First-principles data

Hf₂NSe in P6₃/mmc / r²SCAN / ρ 12.12 g/cc / mean nearest-neighbor separation 2.390 Å / cell length a 3.419 Å / lattice parameter c 12.18 Å / N-site bond length averaged over the 6 nearest neighbours 2.266 Å
SnZn4Se5 in I-4m2 / PBEsol+D3(BJ)+U / calculated E_gap 0.9 eV
SrZnC₂N₄ in Cmcm / GGA-PBEsol / mean atomic volume 14 Å³ per atom
NbCu₃ in I4/mmm / r²SCAN / DOS within ~0.2 eV of EF 0.358 states/eV per atom / mean carrier speed at the Fermi energy 4.214 10⁵ m/s / Voigt–Reuss–Hill shear modulus 53.71 GPa / Young's modulus (Voigt–Reuss–Hill average) 146.3 GPa / c11 284.4 GPa / c12 81.07 GPa
AgCu₂Al in I4/mmm / r²SCAN / E_form -0.1 eV/atom
Ba2SnPbO6 in C2/m / DD-r2SCANH / calculated direct gap Eg,dir 1.947 eV
MoNbRuCu in P2/m / GGA-PBEsol / VRH Poisson's ratio 0.343 / longitudinal sound velocity vl (polycrystalline) 5.898 km/s / transverse acoustic velocity vT in polycrystalline form 2.885 km/s / θD^el 396.7 K
AuCuAl₂Se₄ in I4̄, under +1.12% shear between [100] and [001] / SevenNet-0 (machine-learned potential) / strain-induced change in total energy 0.199 meV per atom / tangential stress 0.246 GPa
FeHfF₆ in R3̄m / r²SCAN / ρ 4.346 g/cc / mean nearest-neighbor separation 2.007 Å / cell length a 5.738 Å / lattice parameter c 14.00 Å / Hf-site bond length averaged over the 6 nearest neighbours 2.001 Å
BaSrAsI in R3m / optB88-vdW / bulk modulus B 28 GPa
Tl2PdCl3Br in Amm2, +1.6% uniaxial strain along [001] / r²SCAN / maximum distance from Cl to its first-shell neighbors 2.333 Å / average lateral strain -0.451 %
CuZnAl₄ in I4₁/amd / SevenNet-0 (machine-learned potential) / bulk modulus B 79 GPa
Pd₂AuCu in P4/mmm / GGA-PBEsol / mean atomic volume 14 Å³ per atom
LaTiTaO₆ in P3̄1c, (0001)-plane biaxial strain: +1% / GGA-PBEsol (remark: without LO-TO splitting) / highest Γ-point phonon frequency 734 cm⁻¹
cubic antiperovskite Li₃SH / HSE / E_form -1.0 eV/atom
InPbTe in R3̄m / LDA / lowest zone-centre optic mode frequency (negative when imaginary) 22.54 cm⁻¹
Ge₄TeSe₇ in P3m1 / GGA-PBEsol / bulk modulus B 29 GPa
Ag₂SO₂ in Fdd2 / SevenNet-0 (machine-learned potential) / E_form 0.2 eV/atom
ZrTaSnTe6 in P3m1 / HSE06+D3(BJ) / mean atomic volume 27 Å³ per atom
KTlO2 in P-3m1, on the lattice of KInO2 / GGA-PBEsol / calculated direct gap Eg,dir 1.320 eV
Al₂PAs in R3m, (0001)-plane biaxial strain: +1.5% / RS-DDH / calculated direct gap Eg,dir 2.705 eV
Cs2K3ClI4 in Immm / HSE / average distance from K to its 6 nearest neighbors 3.632 Å
RbNaZn₂As₂ in P3̄m1 / PET-OMat-S (machine-learned potential) / Voigt–Reuss–Hill shear modulus 22.67 GPa / Young's modulus (Voigt–Reuss–Hill average) 54.86 GPa / c11 103.4 GPa / c12 26.19 GPa / c13 7.65 GPa / c33 36.48 GPa
Be₂Zn₂Se₃Te in R3m / PET-OMAD-S (machine-learned potential) / Voigt–Reuss–Hill shear modulus 31.40 GPa / Young's modulus (Voigt–Reuss–Hill average) 80.81 GPa / c11 104.6 GPa / c12 41.90 GPa / c13 36.00 GPa / c33 134.1 GPa